r²SCAN gives AgAu3 [Cmmm] an EFG tensor eigenvalue V_zz for Ag of 2.43 ×10²¹ V/m² and a quadrupole asymmetry parameter for silver of 0.01.
r²SCAN gives B2O6RaSn [R-3] a Bader volume averaged over Ra sites of 28.0 Å3, a Bader volume averaged over Sn sites of 9.6 Å3, a Bader volume averaged over B sites of 1.7 Å3 and a Bader volume averaged over O sites of 15.5 Å3.
r²SCAN predicts that IrSbTe [P21/c] has an Ir 5d orbital occupancy per atom of 8.1, an occupied Ir 5d band centre relative to the VBM of -3.34 eV, a Sb 5s orbital occupancy per atom of 1.7, an occupied Sb 5s band centre relative to the VBM of -9.98 eV, a Sb 5p orbital occupancy per atom of 3.2 and an occupied Sb 5p band centre relative to the VBM of -3.93 eV.
r²SCAN gives Rh9ScZr2 [P4/mmm] an ε″ (interband, 0.5 eV) of 20, an ε″ (interband, 0.75 eV) of 39, an ε″ (interband, 1 eV) of 64, an ε″ (interband, 1.25 eV) of 64, an ε″ (interband, 1.5 eV) of 42 and an ε″ (interband, 2 eV) of 21.
r²SCAN gives Sn2Sr3Zn4 [C2/m] a C11 of 75.4 GPa, a C12 of 26.3 GPa, a C13 of 20.6 GPa, a C22 of 103 GPa, a C23 of 21.2 GPa and a C33 of 81.9 GPa.
r²SCAN gives Ba2BiCu2S5 [C2/m] a R at λ = 450 nm of 26 %, a R at λ = 550 nm of 22 %, a R at λ = 633 nm of 18 % and a R at λ = 650 nm of 17 %.
r²SCAN gives ScTaIr2Sb2 [Pmn21] an electron effective mass m* of 0.65 m_0.
r2SCAN+rVV10 gives C20H34N2NiO10 [P-1] a site-projected magnetic moment of N of 0.05 μB and a site-projected magnetic moment of Ni of 1.63 μB.
r²SCAN gives AlTi6Zn [P4/mmm] an ε″ (interband, 0.5 eV) of 75, an ε″ (interband, 0.75 eV) of 62, an ε″ (interband, 1 eV) of 48, an ε″ (interband, 1.25 eV) of 35, an ε″ (interband, 1.5 eV) of 30 and an ε″ (interband, 2 eV) of 21.
r²SCAN predicts that Ag3Te [Pm-3m] has a Drude plasma frequency of 5.83 eV, a Fermi velocity v_F (rms) of 11.2 ×10⁵ m/s and a product of electrical resistivity ρ and carrier mean free path λ of 16.8 ×10⁻¹⁶ Ω m².
r2SCAN+U gives Ni3O14P4Zn [P2_1/c] a distance between the nearest phosphorus and oxygen atoms of 1.50 Å, a distance between the nearest nickel and oxygen atoms of 2.02 Å and a distance between the nearest zinc and oxygen atoms of 2.12 Å.
r²SCAN predicts that LaRuSi [P4/nmm] has a Bader volume averaged over La sites of 26.1 Å3, a Bader volume averaged over Ru sites of 18.7 Å3 and a Bader volume averaged over Si sites of 20.1 Å3.
r²SCAN predicts that CuNi3Si2Sr2 [P3m1] has an ε_1 at 633 nm of -2.7 and an imaginary relative permittivity (2nk) at 633 nm of 10.
r²SCAN gives Pd3Sc2Zn2 [C2/m] a L* (CIELAB colour) of 75, a CIELAB red-green coordinate a* of 5, a color parameter b* of 12 and a chroma (C*_ab) of 13.
r²SCAN predicts that Ge3La2Pt4Si [P-4m2] has a mean atomic volume of 19.2 Å³ per atom.
r²SCAN predicts that InK3O8V2 [P-3m1] has an EFG tensor eigenvalue V_zz for In of -1.39 ×10²¹ V/m², a quadrupole asymmetry parameter for indium of 0.00, a magnitude of the In quadrupole coupling constant of 25.9 MHz, a highest nuclear quadrupole resonance frequency of indium of 4.32 MHz, an EFG tensor eigenvalue V_zz for V of -3.09 ×10²¹ V/m² and a quadrupole asymmetry parameter for vanadium of 0.00.